{"formula": "SrCa2Zr3N6", "sg": "C2/m", "xc": "HSE", "avg. distance from Ca to its 6 NNs [Å]": 2.525, "avg. distance from Sr to its 6 NNs [Å]": 2.563}
{"formula": "Pb3Ca2BaS6", "sg": "C2/m", "xc": "r²SCAN", "avg. distance from Ca to its 6 NNs [Å]": 2.898, "avg. distance from Ba to its 6 NNs [Å]": 3.088}
{"formula": "Mg2Ca3SrSe6", "sg": "C2", "xc": "r²SCAN", "avg. distance from Ca to its 6 NNs [Å]": 2.950, "avg. distance from Sr to its 6 NNs [Å]": 3.028}
{"formula": "Y3MgCa2Te3Se3", "sg": "Cm", "xc": "r²SCAN", "avg. distance from Ca to its 6 NNs [Å]": 3.023, "avg. distance from Mg to its 6 NNs [Å]": 2.909}
{"formula": "Ca6SSe5", "sg": "C2/m", "xc": "r²SCAN", "avg. distance from Ca to its 6 NNs [Å]": 2.948}
{"formula": "Ca5SrSe6", "sg": "C2/m", "xc": "r²SCAN", "avg. distance from Ca to its 6 NNs [Å]": 2.985}
{"formula": "AgYCaSrSe4", "sg": "P2/m", "xc": "HSE", "avg. distance from Ca to its 6 NNs [Å]": 2.966, "avg. distance from Sr to its 6 NNs [Å]": 3.081}
{"formula": "CaBa2C3N6", "sg": "C2/m", "xc": "GGA-PBEsol", "avg. distance from Ca to its 6 NNs [Å]": 2.468, "avg. distance from Ba to its 6 NNs [Å]": 2.769}